Computed values

According to DFT-r2SCAN, V_Si near the interface of SiO₂ on the 4H polytype of SiC, (11̄00) face (3.8 Å inside the 4H-SiC as measured from interface 2, site with 4 bonds to C) (remark: one site in one model; a metastable level in HSE06; the same calculation in HSE06 missed its lab check) has a (-1/-2) charge transition level above the VBM of 4H-SiC of 2.01 eV.